Computed values

m-zirconium(IV) oxide, pair made of F substituting for O and Nb substituting for Zr, charge 0, spin 1, on the O site with 3 Zr at a mean 2.09 Å, about C1 symmetry, nucleus: Nb with 6 O at 2.09 to 2.28 Å and 1 F at 2.22 Å, part of the defect and with the most spin | HSE06 (remark: not checked against measurements) | quadrupole coupling eQVzz/h of ⁹³Nb: -47.0 MHz | field-gradient asymmetry η: 0.10